optB88-vdW//rev-vdW-DF2 run on elementary step SiBr2Cl* → SiBrCl* + Br* on Si-terminated MoSi2(10-11) (hexagonal phase) (remark: not checked against measurements; the surface itself rearranges) finished: reaction energy (each species adsorbed separately) = -0.91 eV
HSE06-D3(BJ)//r2SCAN+rVV10 run on amorphous SiO2 surface with an OH density of 4.1 nm⁻², reaction O-[C3H9Si]* + RuCp2 → O-Ru(C5H5)* + [C3H9Si]C5H5 (RuCp2 = bis(cyclopentadienyl)ruthenium) at a full inhibitor layer of (dimethylamino)trimethylsilane (bound by SiMe3(NMe2) + H* → SiC3H9* + C2H7N; 2.8 per nm²), less one molecule per cell,, simulation cell cross-section 1.45 nm² (remark: not checked against measurements; one patch of a glass that a learned potential made; the slab has a lower form) finished: reaction energy (from the separated reactants to the adsorbed products) = 2.33 eV, reaction energy (from the separated reactants to the separated products) = 3.31 eV
rev-vdW-DF2 run on the reaction Mo(N(CH3)2)3* → Mo(N(CH3)2)2* + N(CH3)2* on Mo(110) (remark: this method puts whole depositions too far uphill) finished: reaction energy (each species adsorbed separately) = -0.82 eV
r2SCAN+rVV10 run on amorphous HfO2 surface with an OH density of 6.7 nm⁻², reaction O-H* + Ru(EtCp)2 → O-Ru(EtCp)* + EtCpH (Ru(EtCp)2 = bis(ethylcyclopentadienyl)ruthenium) at a full inhibitor layer of (dimethylamino)trimethylsilane (bound by SiMe3(NMe2) + H* → SiC3H9* + C2H7N; 2.5 per nm²), simulation cell cross-section 1.19 nm² (remark: not checked against measurements; one patch of a glass that a learned potential made) finished: reaction energy (from the separated reactants to the separated products) = 1.55 eV
r2SCAN on r2SCAN+rVV10 geometries run on Zr2Al2O7 glass, reaction Al-O + NH3 → Al-NH2 + H-O of one molecule with one Al-O bond, for one 1.85 Å Al–O bond chosen for a low-energy transition state, attacked Al bonded to 5 O, leaving O bonded to 1 Al and 3 Zr at 91°, 101° and 110° to that bond (remark: the same calculation in r2SCAN+rVV10 missed its lab check on reaction energies; a learned potential made the glass; other bonds change too; the search is unsure in glasses with a metal; the attacked bond doesn't fully break) finished: reaction energy (from the free gas and the empty glass, negative if favourable) = 1.05 eV
r2SCAN+rVV10 run on otherwise clean Si(001)-(2×1) with one subsurface C atom directly below the reaction site, reaction SiH2* → SiH* + H* (decomposition of an adsorbed fragment; the group's H moves to a surface Si atom that is bonded to its site) bridging neighbouring atoms of two dimers in one row (Si and Si), periodic surface cell, 2.36 nm² (remark: not checked against measurements) finished: reaction energy (to the product, at the best site found) = -0.59 eV
RPBE//rev-vdW-DF2 run on dissociation of adsorbed P2 to 2 adsorbed P atoms on the Si termination of PtSi(011) (cell with b < a < c) (remark: not checked against measurements) finished: reaction energy (each species adsorbed separately) = 0.77 eV
HSE06-D3(BJ)//r2SCAN+rVV10 run on Cl-passivated Si(100)-2×1 with each dimer atom bonded to one Cl, reaction MoO2Cl2 → MoOCl* + O* + Cl* (in which further bonds part too, opening one of the surface's Si-Si bonds, with one of its O inserted into a bond of the surface), simulation cell cross-section 1.18 nm² (remark: not checked against measurements; other bonds change too) finished: reaction energy (from the separated reactants to the adsorbed products) = 0.53 eV
r2SCAN+rVV10 run on clean Ru(0001) surface, reaction Ru(tmm)(CO)3 → Ru(tmm)(CO)2* + CO* (Ru(tmm)(CO)3 = tricarbonyl(trimethylenemethane)ruthenium) at a full inhibitor layer of 1,2,4-triazole (bound by triazole → C2H3N3*; 3.8 per nm²), simulation cell cross-section 1.57 nm² (remark: not checked against measurements; the inhibitors move aside, over an unknown barrier) finished: reaction energy (from the separated reactants to the adsorbed products) = -1.19 eV
rev-vdW-DF2 on r2SCAN+rVV10 geometries run on Si2N2O glass, reaction Si-O + HCl → Si-Cl + H-O of one molecule with one Si-O bond, representative scissile bond of 1.6 Å, attacked Si center bearing 3 O and 1 N, departing O 2-fold coordinated by Si with a bond angle of 145° (remark: the same calculation in r2SCAN+rVV10 missed its lab check on reaction energies; a learned potential made the glass; other bonds change too; the attacked bond doesn't fully break) finished: reaction energy (from the free gas and the empty glass, negative if favourable) = 1.58 eV
r2SCAN+rVV10//rev-vdW-DF2 run on reaction Al(EtCp)Cl2* → Al(EtCp)Cl* + Cl* on Al-terminated RuAl(100) (remark: this method puts whole depositions too far uphill) finished: reaction energy (each species adsorbed separately) = 0.35 eV
r2SCAN+rVV10 run on Sc2O3 glass, reaction Sc-O + H2O → Sc-OH + H-O of one molecule with one Sc-O bond, single representative site, r(Sc–O) = 2.14 Å, 6 O on the attacked Sc, 4 Sc on the leaving O, angles to the bond 97°/98°/118° (remark: this method missed its lab check on reaction energies; a learned potential made the glass; other bonds change too; the search is unsure in glasses with a metal; the attacked bond doesn't fully break) finished: reaction energy (from the free gas and the empty glass, negative if favourable) = 1.47 eV
rev-vdW-DF2 run on CH3NCH2* dissociation to CH2NCH2* + H* at the (111) surface of copper (remark: not checked against measurements) finished: reaction energy (each species adsorbed separately) = 0.58 eV
optB88-vdW//rev-vdW-DF2 run on H atom transfer from adsorbed CH3O to the Si-terminated (112) surface of tetragonal WSi2, leaving HCHO* (remark: not checked against measurements) finished: reaction energy (each species adsorbed separately) = 0.28 eV
rev-vdW-DF2//r2SCAN+rVV10 run on bare TiN(100) surface, reaction [C2H6N]* + Ru(dmbd)(CO)3 → [C2H6N]Ru(dmbd)(CO)2* + CO (Ru(dmbd)(CO)3 = tricarbonyl(2,3-dimethylbutadiene)ruthenium) at a full inhibitor layer of bis(dimethylamino)dimethylsilane (bound by SiMe2(NMe2)2 → SiC4H12N* + C2H6N*; 1.1 per nm²), simulation cell cross-section 1.78 nm² (remark: not checked against measurements) finished: reaction energy (from the separated reactants to the separated products) = 0.88 eV
RPBE//rev-vdW-DF2 run on decomposition of adsorbed SiI2N(C(CH3)(NCH3))(CH3) to adsorbed SiIN(C(CH3)(NCH3))(CH3) and adsorbed I over the Ru/Si-terminated (110) surface of RuSi in the CsCl structure (remark: not checked against measurements) finished: reaction energy (each species adsorbed separately) = -0.55 eV
rev-vdW-DF2 on r2SCAN+rVV10 geometries run on amorphous LaAlO3, reaction La-O + NH3 → La-NH2 + H-O of one molecule with one La-O bond, at one 2.37 Å bond picked for a low product, with the attacked La bonded to 6 O, and the leaving O to 4 La at angles of 96°, 115° and 138° to the bond (remark: the same calculation in r2SCAN+rVV10 missed its lab check on reaction energies; a learned potential made the glass; other bonds change too; the search is unsure in glasses with a metal; the attacked bond doesn't fully break) finished: reaction energy (from the free gas and the empty glass, negative if favourable) = -0.53 eV
rev-vdW-DF2 run on Al(CH2CHCH2)(CH3)2* fragmentation step giving Al(CH3)2* + CH2CHCH2* on an IrAl(110) slab with an Al/Ir mixed termination (remark: this method puts whole depositions too far uphill) finished: reaction energy (each species adsorbed separately) = -0.34 eV
optB88-vdW//r2SCAN+rVV10 run on AlN(0001) with 3/4 ML NH2 and 1/4 ML NH3 on the top-layer Al atoms, reaction N-H* + Ru(EtCp)(dmpd) → N-Ru(dmpd)* + EtCpH (Ru(EtCp)(dmpd) = (2,4-dimethylpentadienyl)(ethylcyclopentadienyl)ruthenium), simulation cell cross-section 1.00 nm² (remark: not checked against measurements; the polar slab has an unscreened field) finished: reaction energy (from the separated reactants to the adsorbed products) = 1.84 eV, reaction energy (from the separated reactants to the separated products) = 3.29 eV, reaction energy (from the separated reactants to the separated products, with the surface annealed) = 0.44 eV, desorption energy of the gaseous product = 1.45 eV
r2SCAN+rVV10 run on amorphous Al2O3 surface with an OH density of 7.2 nm⁻², reaction O-H* + MoOCl4 → O-MoOCl3* + HCl at a full inhibitor layer of acetic acid (bound by AcOH + OH* → C2H3O2* + H2O; 5.4 per nm²), less one molecule per cell,, simulation cell cross-section 1.11 nm² (remark: not checked against measurements; a surface atom is drawn up, over an unknown barrier; one patch of a glass that a learned potential made; the reference layer relaxed to a lower form; the slab has a lower form) finished: reaction energy (from the separated reactants to the adsorbed products) = 0.40 eV, reaction energy (from the separated reactants to the separated products) = 0.63 eV
HSE06-D3(BJ)//r2SCAN+rVV10 run on amorphous TiO2 surface with an OH density of 4.1 nm⁻², reaction O-H* + MoCl5 → O-MoCl4* + HCl at a full inhibitor layer of 3-hexyne (bound by hexyne + H* → C6H11*; 2.7 per nm²), less one molecule per cell,, simulation cell cross-section 1.46 nm² (remark: not checked against measurements; one patch of a glass that a learned potential made; the separated products may be too high) finished: reaction energy (from the separated reactants to the separated products) = -0.78 eV
PBE0-D3(BJ) on r2SCAN+rVV10 geometries run on amorphous ZrSiO4, reaction Zr-O + H2O → Zr-OH + H-O of one molecule with one Zr-O bond, at one 2.23 Å bond picked as typical, with the attacked Zr bonded to 7 O, and the leaving O to 4 Zr at angles of 97°, 109° and 140° to the bond (remark: the same calculation in r2SCAN+rVV10 missed its lab check on reaction energies; a learned potential made the glass; other bonds change too; the search is unsure in glasses with a metal; the attacked bond doesn't fully break) finished: reaction energy (from the free gas and the empty glass, negative if favourable) = 0.85 eV
optB88-vdW//rev-vdW-DF2 run on the reaction CH2C(N)N* → CH2CN* + N* on Ni/Si-terminated NiSi(111) (remark: not checked against measurements) finished: reaction energy (each species adsorbed separately) = -0.03 eV
RPBE//rev-vdW-DF2 run on decomposition SiCl2I* → SiCl2* + I* over Ni-terminated δ-Ni2Si(100), indexed with b < a < c (remark: not checked against measurements; a bond is so stretched that an adsorbate may be little more than its pieces) finished: reaction energy (each species adsorbed separately) = -0.36 eV
rev-vdW-DF2 run on CoH(PF3)2_ads → Co(PF3)2_ads + H_ads on silicon-terminated CoSi2(111) (remark: this method puts whole depositions too far uphill) finished: reaction energy (each species adsorbed separately) = -0.34 eV
rev-vdW-DF2 on r2SCAN+rVV10 geometries run on phosphosilicate glass with one P to eight Si (modelled as Si32P4O74), reaction P-O + H2O → P-OH + H-O of one molecule with one P-O bond, lowest found in a search over such bonds (remark: the same calculation in r2SCAN+rVV10 missed its lab check on reaction energies; the glass is a bond-switching model) finished: reaction energy (from the free gas and the empty glass, negative if favourable) = -0.70 eV
r2SCAN+rVV10//rev-vdW-DF2 run on the reaction Al(C2H5)F2* → Al(C2H5)F* + F* on Al/Co-terminated CoAl(110) (remark: this method puts whole depositions too far uphill; the slab's lower magnetic state isn't used) finished: reaction energy (each species adsorbed separately) = 0.47 eV
r2SCAN+rVV10//rev-vdW-DF2 run on reaction CH2C(C)O* + O* → CHC(C)O* + OH* on the Rh(211) surface (remark: not checked against measurements; the slab's lower magnetic state isn't used) finished: reaction energy (each species adsorbed separately) = -0.05 eV
optB88-vdW//rev-vdW-DF2 run on reaction C2H2* + O* → CHC* + OH* on the Ir(211) surface (remark: not checked against measurements) finished: reaction energy (each species adsorbed separately) = -0.02 eV
r2SCAN+rVV10//rev-vdW-DF2 run on CH3C(O)N* dissociation to CH3CO* + N* at the (111) surface of nickel (remark: not checked against measurements) finished: reaction energy (each species adsorbed separately) = 0.68 eV
r2SCAN on r2SCAN+rVV10 geometries run on Hf2Si2O5N2 glass, reaction Si-N + HF → Si-F + H-N of one molecule with one Si-N bond, lowest value found among bonds of this type (remark: the same calculation in r2SCAN+rVV10 missed its lab check on reaction energies; a learned potential made the glass; the search is unsure in glasses with a metal) finished: reaction energy (from the free gas and the empty glass, negative if favourable) = -2.45 eV
HSE06-D3(BJ)//r2SCAN+rVV10 run on Cu2O(100) with bridging OH at an areal density of 5.6/nm², standing in for copper's native oxide, reaction OH* + EtOH → OEt* + H2O (EtOH = ethanol), simulation cell cross-section 1.43 nm² (remark: not checked against measurements) finished: reaction energy (from the separated reactants to the adsorbed products) = -0.57 eV, reaction energy (from the separated reactants to the separated products) = -0.19 eV, desorption energy of the gaseous product = 0.38 eV